First-principles data

r²SCAN predicts that ScSnZr2 (Cmcm) has a Sn 5p orbital occupancy per atom of 3.4 and an occupied Sn 5p band centre relative to EF of -2.22 eV. r2SCAN+rVV10 gives GeHTe (P-1) a Ge 4s orbital occupancy per atom of 1.7, a centroid of the occupied Ge 4s PDOS (E_VBM = 0) of -7.84 eV, a Ge 4p orbital occupancy per atom of 2.3, a H 1s orbital occupancy per atom of 1.0, a centroid of the occupied H 1s PDOS (E_VBM = 0) of -6.53 eV and a Te 5s orbital occupancy per atom of 1.8. r²SCAN predicts that InN2PZr4 (P-6m2) has a Zr 4d orbital occupancy per atom of 2.8, an occupied Zr 4d band centre relative to EF of -3.16 eV, an In 5s orbital occupancy per atom of 1.2, an occupied In 5s band centre relative to EF of -5.73 eV, an In 5p orbital occupancy per atom of 2.2 and an occupied In 5p band centre relative to EF of -2.71 eV. r2SCAN+rVV10 predicts that AgCaScTe3 (Cmcm) has a Te 5p orbital occupancy per atom of 4.9 and a centroid of the occupied Te 5p PDOS (E_VBM = 0) of -2.75 eV.